Within DFT-r2SCAN, Mg3Rh5 (Cmmm) is found to have a volume per atom of 14.5 Å³ per atom.

Within DFT-r2SCAN, Pu3SnC (Pm-3m) is found to have a volume per atom of 23.7 Å³ per atom.